Simulation summary

r²SCAN + one-dimensional multiphonon theory with HSE06 coupling predicts that a S vacancy defect (Vac_{S}) in cubic ZnS (spin magnetic moments of 1 and 0 μB in charge states -1 and -2, respectively) (remark: other routes probably dominate; such values missed their lab check badly, and real capture can be far faster) has a direct multiphonon-emission cross section for conduction-band electron capture at 300 K, q = -1 of 6.9e-21 cm².

ωB97M-V//ωB97X-D3(BJ) predicts that the gas-phase dissociation SbCl2(NHtBu)⁺ → SbCl2⁺ + NHtBu (remark: not checked against measurements; the ion is at best metastable) has a fragmentation energy at 0 K of 2.64 eV.

rev-vdW-DF2 gives an ordered monolayer of the amine C10H6F17N (R-NH2 → RNH2*, R = 1H,1H,2H,2H-perfluorodecyl) on uncoated AlN(10-10) substrate (surface density 2.59 molecules per nm², 2 in each cell) (remark: this kind of calculation missed its lab check; such tilts were far too large; protons moved, so the layer isn't quite the equation's product) a mean chain tilt from the substrate normal of 52 deg.

detailed balance with unit sticking on rev-vdW-DF2 predicts that CH3CH2CH2CH3 on Al/Cu-terminated η2-CuAl(001) (axis setting b < c < a) (remark: this method missed its lab check on binding energies) has a lg(k_des/s⁻¹) at T = 200 °C of 11.5, a lg(k_des/s⁻¹) at T = 300 °C of 12.1 and a lg(k_des/s⁻¹) at T = 400 °C of 12.5.

hybrid DFT (HSE06) gives H_i in a-In-Zn-O (In:Zn = 1:2) (realization no. 5 of the 156-atom cell, electron chemical potential at the CBM, atomic reference ½H2) (remark: a learned potential made the glass; not checked against measurements; the trap may ionise in a larger cell; includes a lasting rearrangement of the glass) a formation energy at the energetically preferred site for a hydroxyl beside a pair of trapped electrons, net charge -1 of 0.25 eV.

harmonic transition-state theory on optB88-vdW//rev-vdW-DF2 gives the reaction Si2H6* → SiH3SiH2* + H* on Si-terminated MnP-type RhSi(011) (axes b < a < c) precovered with 4.4 PF3 per nm² (1.58 nm² cell) (remark: the same calculation in rev-vdW-DF2 missed its lab check on clean surfaces' barriers; any barrier to entering the layer is left out) a log₁₀ of the reaction probability per gas-surface collision at 300 °C, without blocking by the layer of -2.5.

DFT (r2SCAN) gives rock salt Al0.67Sc0.33N with Zn on 4.17% of the cation sites and Si on 4.17% of the cation sites (stress-free, one quasi-random Al28Sc16Si2Zn2N48 cell) (remark: the same calculation in HSE06 missed its lab check) a calculated energy band gap (counting any defect levels) of 1.7 eV.

DFT (PBEsol) predicts that bismuth at the Σ5 (001) twist grain boundary in face-centered cubic copper (solute concentration at the boundary of 1 atom/0.64 nm²) (remark: the same calculation in r2SCAN missed its lab check) has an E_seg at the most favorable segregation site, relative to a substitutional site in bulk Cu (negative if bound) of -1.10 eV.

harmonic transition-state theory on rev-vdW-DF2 predicts that the reaction Ru(PhEt)(chd)* + O* → Ru(cyclo[C(CHCH3)CHCHCHCHCH])(chd)* + OH* on Ru(10-11) (PhEt: ethylbenzene, chd: 1,3-cyclohexadiene) (remark: this method missed its lab check on barriers; an adsorbate's ring lies on the surface, and has nearly left its metal) has a log10 kb (s⁻¹ per site, unit coverages) at 300 °C of -25.4.

rev-vdW-DF2 gives CH3CHOH* on O-precovered Mo(110), 10.7 O nm⁻² (slab cell with a surface area of 1.12 nm²) (remark: the layer has a lower arrangement that the search missed) a sum of net atomic Bader charges over the adsorbate of -0.13 e, an adsorption-induced work function change of -0.64 eV and a harmonic ν_max of the adsorbate of 3458 1/cm.

r²SCAN+rVV10 predicts that a 5-atom Nb cluster on bare Ge(100), with buckled dimers (p(2×2)) (remark: this method missed its lab check; reactions weren't searched for, so a lower one may exist) has a ΔE (surface-bond-breaking vs lowest-energy intact configuration) of -0.52 eV.

r²SCAN+rVV10 gives the band of the O-H stretch of OH bonded to Si (mixed with the O-H stretch of OH bonded to B and Hf; 2 modes per cell) at the reacting site after the step B-O-H* + HfCl4 → B-O-HfCl3* + HCl (earlier: BCl3 binds at O-H and loses Cl as HCl, then H2O replaces the grafted group's Cl with OH, releasing HCl (twice)) on (101)-oriented alpha-cristobalite SiO2 with 4.9 Q3 Si-OH surface sites per nm² (1.6 nm² per periodic cell) (remark: the product may have lower forms) a bond length averaged over the stretching bonds of 0.964 Å, a longitudinal interatomic force constant (Cartesian IFC) of the bond of 49.0 eV/Å² and a participation of the named motion in the band of 73 %.